Simulation summary

compound, space group, theory, unscreened Drude plasma energy [eV], "minimum principal-axis bare plasma energy ħω_p,min [eV]", Q_LSP (−ε′/ε″) at 633 nm, total solar absorptance of an opaque surface [%], daylight transmittance of a 10 nm film [%], width of the photon-energy range with hyperbolic dispersion [eV]
tetragonal Rh4PdPt5, P4/mmm, r2SCAN, 6.33, 5.34, 1.1, 18, 15, 0.00